With transition-state theory on RPBE with r2SCAN+rVV10's prefactor, we obtain for a Ni monomer at a close-packed step on Pt(100) (remark: the same calculation in r2SCAN+rVV10 missed its lab check on barriers) a per-path rate constant for interlayer hopping down the step at 25 °C of 0.00053 s⁻¹, a per-path rate constant for interlayer hopping down the step at 100 °C of 0.83 s⁻¹, a per-path rate constant for interlayer hopping down the step at 250 °C of 3600 s⁻¹ and a per-path rate constant for interlayer hopping down the step at 400 °C of 380000 s⁻¹.

Calculations on a single Ru adatom at a square-microfaceted A step of Ru(0001) whose edge has Ni in every third site with transition-state theory on r2SCAN+rVV10 with PBEsol's prefactor (remark: this method missed its lab check on barriers; the program warned about an electronic state; functionals disagree on its spin; the slab's magnetism may be an artefact; the added element's arrangement is assumed) yield a per-path rate constant for interlayer hopping down the step at 25 °C of 0.0035 s⁻¹, a per-path rate constant for interlayer hopping down the step at 100 °C of 3.5 s⁻¹, a per-path rate constant for interlayer hopping down the step at 250 °C of 9300 s⁻¹ and a per-path rate constant for interlayer hopping down the step at 400 °C of 730000 s⁻¹.

With transition-state theory on PBEsol, we obtain for a Ni monomer at a close-packed step on Ta(110) (remark: the same calculation in r2SCAN+rVV10 missed its lab check on barriers) a per-path rate constant for interlayer hopping down the step at 25 °C of 2.2e-08 s⁻¹, a per-path rate constant for interlayer hopping down the step at 100 °C of 0.00022 s⁻¹, a per-path rate constant for interlayer hopping down the step at 250 °C of 8.4 s⁻¹ and a per-path rate constant for interlayer hopping down the step at 400 °C of 2900 s⁻¹.

Calculations on a single Ag adatom at an A step (with a square microfacet) of Al(111) with transition-state theory on r2SCAN+rVV10 (remark: this method missed its lab check on barriers; only a scale, as the barrier is under 3 kT) yield a per-path rate constant for interlayer hopping down the step at 400 °C of 1.2e+11 s⁻¹.